titanium diboride (TiB2) (space group P6/mmm, #191), AlB2-type crystal, [1-100] shear loading on (0001), cell otherwise free to relax by r²SCAN => strain energy at 1.4% shear strain 1.4 meV per atom, strain energy at 3.5% shear strain 8.6 meV per atom, strain energy at 7% shear strain 34.0 meV per atom, strain energy at 10.5% shear strain 75.0 meV per atom, strain energy at 14% shear strain 129.6 meV per atom, strain energy at 17.5% shear strain 195.4 meV per atom
cobalt aluminide (CoAl) (space group Pm-3m, #221), shear plane (110), shear direction [1-11], remaining stresses zero by r²SCAN (remark: run without spin, though a magnetic state lies lower at the highest stress) => strain energy at 1.4% shear strain 0.8 meV per atom, strain energy at 3.5% shear strain 5.2 meV per atom, strain energy at 7% shear strain 19.7 meV per atom, strain energy at 10.5% shear strain 42.0 meV per atom, strain energy at 14% shear strain 70.5 meV per atom, strain energy at 17.5% shear strain 103.7 meV per atom
LiTaO3 (space group R3c), LiNbO3-type structure, in biaxial tension in (0001), equal strains in the plane, free along its normal by r²SCAN => energy relative to the unstrained crystal at 0.8% in-plane biaxial strain 0.8 meV per atom, energy relative to the unstrained crystal at 2% in-plane biaxial strain 5.5 meV per atom, energy relative to the unstrained crystal at 4% in-plane biaxial strain 21.8 meV per atom, energy relative to the unstrained crystal at 6% in-plane biaxial strain 47.3 meV per atom
Ge (space group Fd-3m), ordered alloy with P on 1 of 16 Ge sites, neutral Ge15P cell of symmetry R3m, in tension along [111], other stresses relaxed by r²SCAN => E_strain at tensile strain ε = 15% 145.6 meV per atom, E_strain at tensile strain ε = 17.5% 187.7 meV per atom, E_strain at tensile strain ε = 20% 229.8 meV per atom